Simulation summary

We ran r2SCAN on HSE06 geometries on the (Hf(Al)–Si(Al)) defect complex in AlN (charge +1, spin 1/2, about C1 symmetry, nucleus: Si with 4 N at 1.73 to 1.78 Å, part of the defect, 3.25 Å from the atom with the most spin) (remark: sensitive to the k-mesh) and found that its spin density integrated over the atom's Voronoi cell is 0.020 electrons. When the (Sc(Hf)–Ti(Hf)) defect complex in m-HfO₂ (charge 0, spin 1/2, about C1 symmetry, nucleus: Sc with 7 O at 2.12 to 2.32 Å, part of the defect, 2.19 Å from the atom with the most spin) is calculated with r2SCAN on HSE06 geometries (remark: transition-metal guests' couplings missed their lab check; a lower, rearranged state exists), the Fermi contact hyperfine coupling of ⁴⁵Sc is -13.7 MHz and the axial anisotropic part b of the scandium-45 hyperfine tensor (A∥ = a + 2b) is 0.28 MHz. When HF₂⁻-mediated W–O bond scission in the WO₃ model cluster WO₂(OH)-OWO₂OH in water (microsolvated with 1 extra explicit H₂O, c(etchant) = 1 mol L⁻¹, new group adds to the metal first) is calculated with LC-ωPBE-D3(BJ)/SMD//B3LYP-D4 (remark: this method missed its lab check; the change with temperature is unreliable; the metal has fewer neighbors than in many solids, so may react far more easily than its film; the metal may hold too few waters; with so few waters the barrier may be far off; ωB97M-V's barriers on metals are below measured ones; forms with a further bridge, which can be much lower, were left out), the log10 of the Eyring rate constant per bond (s⁻¹) at 80 °C and 1 M etchant is 7.7. We ran harmonic transition-state theory on r2SCAN+rVV10//rev-vdW-DF2 on the surface reaction CH₃CH₂I_ads → C₂H₅_ads + I_ads on Ir(111) with 7.8 × 10¹⁴ cm⁻² of preadsorbed CO (slab area 1.03 × 10⁻¹⁴ cm² per cell) (remark: the same calculation in rev-vdW-DF2 missed its lab check on clean surfaces' barriers; the layer rearranges into a higher form than its reference, and a lower one may exist; the barrier may be too high, as the path starts above the reactants' lowest state; further bonds break past the saddle) and found that its log10(kf/s⁻¹) at 200 °C is 5.7, its log10(kf/s⁻¹) at 300 °C is 6.8, its log10(kf/s⁻¹) at 400 °C is 7.6 and its lg(k_rev/s⁻¹) at 300 °C, site-normalised, unit coverages is -0.8. We ran hybrid DFT (HSE06) on Br(Te) in rhombohedral Sb₂Te₃ (lattice site of multiplicity 3 and Wyckoff letter a, bonded to 6 Sb, bond lengths averaging 3.17 Å) and found that its nearest-neighbour Br–Sb distance, charge state +1 is 3.23 angstrom and its Br displacement from the ideal lattice site, charge state +1 is 0.01 angstrom. We ran PBEsol on HSE06 geometries on Be on B's site next to Be on B's site in BN [F-43m] (charge -1, spin 1/2, about C2v symmetry, nucleus: N with 2 B at 1.49 Å and 2 Be at 1.69 to 1.70 Å, with the most spin) and found that its isotropic hyperfine parameter A_iso of ¹⁴N is 6.01 MHz, its dipolar hyperfine coupling T of ¹⁴N (A∥ = A_iso + 2T) is 15.1 MHz, its ¹⁴N NQCC is 1.12 MHz and its spin density integrated over the atom's Voronoi cell is 0.269 electrons. When the band of the symmetric N-H stretch of hydrogen-bonded NH2 bonded to Hf and Si (one mode per cell) at the reacting site after the step N-H* + HfCl4 → N-HfCl3* + HCl on β-Si3N4(0001) with 6.0 NH2 and 6.0 NH per nm² (1.5 nm² cell) is calculated with DFT (PBEsol) (remark: not checked against measurements; the product may have lower forms), the integrated IR absorption intensity per cell, polarised along the surface normal is 0.2 km/mol. When an In atom (bonded to 6 O; 3.59 Å from the defect) at an O vacancy holding one H (charge -1; as H on metal; the missing O was bonded to 3 In and 1 Zn; nearest metals In at 1.9 Å, Zn at 2.2 Å, In at 2.3 Å, In at 2.5 Å and Ga at 3.2 Å) in amorphous multicomponent oxide with In, Ga and Zn cations in a mole ratio of 4:1:1 is calculated with DFT (r2SCAN) (remark: not checked against measurements; a learned potential made the glass; it may ionize in a larger cell; metals trap two of the electrons, and in HSE06 such forms are almost never as stable as charge +1; without the cell's charged background, about 0.2 eV higher per unit of positive charge; with the core hole its sign may differ), the In 1s XPS binding energy shift (initial-state approximation) referenced to the mean of all In sites in the defect-free film is -0.65 eV and the defect-induced initial-state shift in the In 1s binding energy of the same atom is -0.06 eV. When SiH₂I₂* → SiHI₂* + H* on I-precovered, Si-terminated Mo₃Si(110) (5.9 I/nm²) (slab area 1.35 × 10⁻¹⁴ cm² per cell) is calculated with optB88-vdW//rev-vdW-DF2 (remark: the same calculation in rev-vdW-DF2 missed its lab check on clean surfaces' barriers; the layer rearranges into a higher form than its reference, and a lower one may exist; it binds differently on the clean surface), the transition-state energy relative to that on the clean surface, both referenced to the gas phase is 2.32 eV. We ran hybrid DFT (HSE06) on P on In's site near the interface of Al2O3 on In-terminated InP(001) (0.9 Å into the InP from interface 1, the upper cation-terminated (001) face of InP against Al2O3, at a site bonded to 2 O + 2 P, Fermi level at the VBM of InP, against black P and tetragonal In) (remark: one site in one model; a charge may be bound only by the small cell; a hybrid's energy for a metal is a doubtful reference; not checked against measurements) and found that its formation energy, charge state +1 is -0.23 eV. When one impact of a neutral 25 eV Ar atom on clean Ge(100)-p(2×2) with buckled dimers (incident along the surface normal, on a trajectory passing 1.00 Å from the Ge atom 1.6 Å below the top and 1.57 Å from the Ge atom 3.0 Å below the top, substrate at 0 K, at the moment of maximum force on the projectile) is calculated with r2SCAN molecular dynamics (remark: one trajectory, not a mean), the force on the bombarding species is 27.4 eV/Å, the nearest-neighbour projectile–Ge separation dNN is 1.69 angstrom, the vertical distance of the projectile below the host's top atom (negative above it) is 0.58 angstrom and the projectile's kinetic energy is 11.26 eV. We ran HSE06 on r2SCAN geometries on an O atom (bonded to 2 In and 2 Zn; to 2 In and 3 Zn without the defect; 2.87 Å from the defect) at an O vacancy holding two H (charge +2; as one H on metal and a hydroxyl; the missing O was bonded to 2 In and 2 Zn; nearest metals In at 2.1 Å, Zn at 2.1 Å, Zn at 2.4 Å, In at 2.8 Å and Zn at 3.0 Å) in indium zinc oxide (amorphous, 1 In per 2 Zn) (remark: such values missed their lab check; a learned potential made the glass) and found that its ¹⁷O quadrupole coupling constant (C_Q) is 2.06 MHz. We ran harmonic transition-state theory on r2SCAN+rVV10//rev-vdW-DF2 on the reaction MoHCp(CO)3* → MoH(cyclo[CCHCHCHCH])(CO)3* + H* on Mo(110) precovered with 1.7 (Cp) per nm² (slab area 1.75 × 10⁻¹⁴ cm² per cell) (remark: the same calculation in rev-vdW-DF2 missed its lab check on clean surfaces' barriers; an adsorbed state may be short-lived; it may split as it lands; the barrier may be too high, as the path starts above the reactants' lowest state; may be too fast, as any rise to the separated fragments isn't counted) and found that its log10(kf/s⁻¹) at 200 °C is -5.4, its log10(kf/s⁻¹) at 300 °C is -2.1 and its log10(kf/s⁻¹) at 400 °C is 0.3. We ran hybrid DFT (HSE06) on extra Ga atom at an interstitial site near the amorphous Al₂O₃/amorphous InGaZn₄O₇ interface (4.7 Å into the amorphous Al2O3 from interface 1, bonded to 5 O at charge +3, bonded to 1 Al + 2 O at charge +1) (remark: one site in one model) and found that its total spin magnetisation in charge state +3 is 0.00 μ_B, its shortest interatomic distance from the Ga atom to a bonded neighbour, O, charge state +3 is 1.902 angstrom and its atomic charge of Ga in the intrinsic atomic orbital basis, charge state +3 is 1.16 e. We ran RPBE//rev-vdW-DF2 on the formation of Pt(s), AlF₃(g) and 3 CH₃F(g) from PtF₆(g) and Al(CH₃)₃(g) (remark: this method missed its lab check, putting depositions too far uphill) and found that its reaction energy (electronic) is -10.57 eV, its Gibbs free energy change at 200 °C for gaseous reactants and products each at 1 bar is -11.57 eV, its Gibbs free energy change at 300 °C for gaseous reactants and products each at 1 bar is -11.79 eV and its Gibbs free energy change at 400 °C for gaseous reactants and products each at 1 bar is -12.01 eV. When gaseous W(vtms)(CO)4 (name: tetracarbonyl(vinyltrimethylsilane)tungsten) is calculated with ωB97X-D3(BJ), the smallest tungsten–carbon internuclear separation (central atom to ligand) is 1.956 angstrom, the maximum centre-to-ligand W–C distance is 2.351 angstrom, the θ_min(C–W–C) is 84 degrees, the widest angle at tungsten between two W–C bonds is 167 degrees, the smallest C-W-vtms angle is 94 degrees and the largest C-W-vtms angle is 174 degrees. We ran ωB97M-V//ωB97X-D3(BJ) on the gas-phase protolysis Mo(N(CH3)2)4 + (CH3)3CNH2 → Mo((CH3)3CNH)(N(CH3)2)3 + HN(CH3)2 (remark: this method missed its lab check on activation energies; part of the path wasn't followed, so the barrier may be higher) and found that its ΔH‡ (298 K, singlet path, vs. separated reactants) is 71.7 kJ mol⁻¹. We ran hybrid DFT (HSE06) on Al on Si's site next to B on Si's site in Si2N2O [Cmc21] (charge +1, spin 3/2, about C1 symmetry, nucleus: B with 1 O at 1.43 Å and 3 N at 1.54 to 1.66 Å, part of the defect, 1.59 Å from the atom with the most spin) (remark: the sign means little, as η is near 1) and found that its ¹¹B quadrupolar coupling constant CQ is -0.94 MHz and its η is 0.99. We ran hybrid DFT (HSE06) on Hf on Ge's site next to a vacancy of O in alpha-quartz GeO2 [P3121] (charge +1, spin 1/2, about C1 symmetry, nucleus: Ge with 4 O at 1.73 to 1.75 Å, 3.19 Å from the atom with the most spin) (remark: this charge is never the stable one; the isotropic part lacks core polarization) and found that its ⁷³Ge isotropic HF parameter a is -24.4 MHz and its b(⁷³Ge) (hyperfine tensor with A∥ = a + 2b) is -1.14 MHz. We ran hybrid DFT (HSE06) on Ptᵢ in HfZrO₄ [P2₁] (atomically ordered alloy) (remark: a further charge may be stable; a lower state may be missing; this method missed its lab check) and found that its most positive stable charge state is 4 e. When Sc(Bi) in α-Bi₂Te₃ (chemical potentials referenced to the elemental phases) is calculated with rev-vdW-DF2 with HSE06 band edges (remark: not checked against measurements), the defect formation energy with EF halfway between the VBM and CBM is -2.29 eV and the favoured charge state with the Fermi energy at the middle of the band gap is 0.00 e. We ran harmonic transition-state theory on optB88-vdW//rev-vdW-DF2 on the reaction Ru(cymene)(tmm)* → Ru(cyclo[C(C(CH3)2)CHCHC(CH3)CHCH])(tmm)* + H* on Ru(0001) precovered with 7.5 NH per nm² (1.59 nm² cell, cymene: p-cymene, tmm: trimethylenemethane) (remark: the same calculation in rev-vdW-DF2 missed its lab check on clean surfaces' barriers; the layer has a lower arrangement that the search missed; may be too fast, as any rise to the separated fragments isn't counted) and found that its log10(kf/s⁻¹) at 200 °C is 0.9, its log10(kf/s⁻¹) at 300 °C is 2.8 and its log10(kf/s⁻¹) at 400 °C is 4.2. When a Cl atom (in Cl2Ti; bonded to Ti, and to 2 Zn of the surface) of the adsorbed product of the step TiCl3* → TiCl2* + Cl* (earlier: TiCl4 dissociates at its bond to Cl) on unfunctionalized (101̄0) face of ZnO in the wurtzite structure (adsorbed at an areal density of 0.75/nm²) is calculated with PBEsol ΔSCF on r2SCAN+rVV10 geometries (remark: its lab check passed, but had no case like this; the product may have lower forms), the binding energy Eb of the chlorine 2p3/2 level with respect to the vacuum level of the surface without adsorbates (calibrated to one measured line) is 204.61 eV. We ran DFT (r2SCAN) on an O atom (bonded to 2 In and 1 Zn; 3.71 Å from the defect) at interstitial H (charge +1; as a hydroxyl; nearest metals In at 2.7 Å, In at 2.8 Å, In at 3.0 Å, Ga at 3.2 Å and Ga at 3.3 Å) in low-density amorphous InGaZnO₄ (5.53 g/cm³) (remark: not checked against measurements; a learned potential made the glass; includes a lasting rearrangement of the glass; without the cell's charged background, about 0.2 eV higher per unit of positive charge; with the core hole its sign may differ) and found that its O 1s XPS binding energy shift (initial-state approximation) referenced to the mean of all O sites in the defect-free film is -0.34 eV and its defect-induced initial-state shift in the O 1s binding energy of the same atom is -0.17 eV.